DFT results

HSE06+SOC run on lautite (CuAsS) (Pnma), electrons finished: maximum power factor per unit relaxation time (PF/τ) at room temperature = 15 ×10¹⁰ W/(m K² s), maximum power factor per unit relaxation time (PF/τ) at 600 K = 40 ×10¹⁰ W/(m K² s), maximum power factor per unit relaxation time (PF/τ) at 900 K = 64 ×10¹⁰ W/(m K² s)
r2SCAN+U run on HfMn3Ba4O12 (No. 166), evaluated at temperature T = 600 K finished: Λ_median of heat-carrying phonons = 17 nm, median vg of heat-carrying phonons = 2.8 km/s, τ_median of heat-conducting phonons = 6.3 ps